Formula  Symmetry  Case  Theory  Result
Ni$_3$Sn$_4$  C2/m, monoclinic  (010) face, outermost layer Ni$_3$Sn$_4$, subsurface Ni$_3$Sn$_4$  r²SCAN  outward relaxation of surface Ni atoms relative to the slab center -0.15 Å
GdReB$_4$  Pbam, orthorhombic  (041) face, outermost layer 2 B, subsurface GdReB$_2$  r²SCAN  outward relaxation of surface B atoms relative to the slab center -0.28 Å
Pr$_2$Ni$_2$Sn  Immm, orthorhombic  (001) face, outermost layer Pr, subsurface Ni$_2$Sn  r²SCAN  outward relaxation of surface Pr atoms relative to the slab center -0.17 Å
La$_2$InGe$_2$  P4/mbm, tetragonal  (210) face, outermost layer half a plane of In, subsurface Ge  r²SCAN  outward relaxation of surface In atoms relative to the slab center -0.22 Å
EuCu$_2$Sn$_2$  C2/m, monoclinic  (001) face, outermost layer Sn, subsurface Cu  r²SCAN  outward relaxation of surface Sn atoms relative to the slab center -0.23 Å
Zr$_6$C$_3$N$_2$  C2/m, monoclinic  (10-1) face, outermost layer Zr, subsurface Zr$_4$C$_3$N$_2$  r²SCAN  outward relaxation of surface Zr atoms relative to the slab center -0.12 Å
BaPr$_2$MnS$_5$  I4/mcm, tetragonal  (001) face, outermost layer half a plane of BaMn, subsurface 2 S  r²SCAN  outward relaxation of surface Ba atoms relative to the slab center -0.50 Å; outward relaxation of surface Mn atoms relative to the slab center -0.49 Å
Ta$_2$VC$_2$  C2/m, monoclinic  (20-1) face, outermost layer Ta$_2$C$_2$, subsurface V  r²SCAN  outward relaxation of surface C atoms relative to the slab center 0.15 Å; outward relaxation of surface Ta atoms relative to the slab center -0.10 Å
BiMnO(AsO$_4$)  P-1, triclinic  (001) face, outermost layer O, subsurface As  r²SCAN+U  outward relaxation of surface O atoms relative to the slab center -0.43 Å